Calculated properties

Cr on amorphous HfSiO4
functional: r2SCAN with HSE06 band edges
remark: a learned potential made the glass; doubtful
p-type barrier height: 4.616 eV

Al(110)/1L-BiOI
functional: r2SCAN+rVV10 with HSE06 band edges
remark: this method failed a lab check: a barrier's change between two contacts, against spectra
p-type barrier height: 2.62 eV

crystalline Ir on amorphous ZrO2 with 7 O/nm² between them
functional: r2SCAN with HSE06 band edges
remark: a learned potential made the glass; doubtful
p-type barrier height: 2.138 eV

amorphous Tb₀.₇P₀.₃O₁.₁N₀.₄₇ in contact with GaN
functional: r2SCAN with hybrid band edges
remark: a learned potential made the glass; 4f levels left out
hole tunneling barrier: -0.412 eV